formula; space group; case; method; work function φ [eV]; observed
tungsten silicide(010) slab; #15; -; r²SCAN; 4.2; WSi2 (I4/mmm): work function = 4.7 eV (approximate mid-value of reported values)
TiTa2CN2(10-10) slab; #194; -; r²SCAN; 3.8; -
FeSi; C2/m; (401) surface; r²SCAN; 4.2; -
C15 TaCr2(211) slab; -; spin polarization neglected; r²SCAN; 4.2; -
ThWCoSi2 (thorium tungsten cobalt silicide); #66; (311) surface; r²SCAN; 4.0; -
intermetallic NiPd3(102) slab; #129; -; r²SCAN; 4.8; -
Ti2Al2N (titanium aluminum nitride); #164; (01-13) surface; PBEsol; 4.0; -
Ba2Pd6Si (barium palladium silicide); #166; (20-25) surface; r²SCAN; 3.4; -
Cu2NiSi (copper nickel silicide); #129; (112) surface, spin polarization neglected; r²SCAN; 4.9; -
Tb6FeSb2 (terbium iron antimonide); #189; (10-10) surface; r²SCAN; 3.1; -
ZrFeGe2 (zirconium iron germanide); #55; (110) surface; r²SCAN; 4.0; -
TiTa3S6 (titanium tantalum sulfide); #51; (100) surface; r2SCAN+rVV10; 3.1; -
intermetallic TaRe(211) slab; #221; -; r²SCAN; 4.1; -
Ti7C6; R-3; (12-32) surface; PBEsol; 4.1; -
Zr6ZnSb2 (zirconium zinc antimonide); #189; (10-10) surface; r²SCAN; 3.7; -
intermetallic CoBe12(110) slab; #139; spin polarization neglected; r²SCAN; 4.9; -